Simulation summary

| crystal | space group | case | functional | remark | result |
|---|---|---|---|---|---|
| BN | - | nitrogen recoil atom, hexagonal BN structure, atom with 3 B neighbours, 192 atoms at 0 K, lattice from r2SCAN+rVV10, recoil direction [-0.1 -0.52 0.62 1] (77° from a bond), passing 1.2 Å from the B atom 3.0 Å along the path, one run with a 24.8 eV recoil | r²SCAN molecular dynamics | - | potential energy over the perfect crystal's (at 25.64 fs) 16.70 eV; potential energy over the perfect crystal's (at 38.74 fs) 16.23 eV; potential energy over the perfect crystal's (at 58.81 fs) 18.45 eV; potential energy over the perfect crystal's (at 88.11 fs) 17.00 eV; potential energy over the perfect crystal's (at 130.6 fs) 15.59 eV |
| Si2N2O | - | nitrogen recoil atom, sinoite lattice with c < b < a, 3-fold Si-coordinated site, cell size 200 atoms, temperature 0 K, knock-on direction ca. 3° from antiparallel to a site-to-neighbour bond, 60° off the vector to a bonded neighbour, 14° off the c axis, N atom 2.5 Å ahead with a lateral offset of 1.1 Å, one simulation with 15.7 eV transferred to the struck atom | r²SCAN molecular dynamics | - | potential energy over the perfect crystal's (at 26.46 fs) 10.63 eV; potential energy over the perfect crystal's (at 41.08 fs) 12.64 eV; potential energy over the perfect crystal's (at 60.53 fs) 12.36 eV; potential energy over the perfect crystal's (at 88.12 fs) 11.92 eV; potential energy over the perfect crystal's (at 130.22 fs) 11.85 eV; potential energy over the perfect crystal's (at 196.89 fs) 11.48 eV |
| InP | F-43m, No. 216 | indium recoil atom, E_PKA = 11.9 eV, single run, coordination 4 P, 144-atom box, 0 K, recoil angle ≈3° to [111] and 3° to a PKA-to-neighbor bond vector, impact parameter b = 0.1 Å for P 2.5 Å ahead | RPBE on r²SCAN geometries | not checked against measurements | potential energy over the perfect crystal's (at the trajectory's highest frame) 9.11 eV |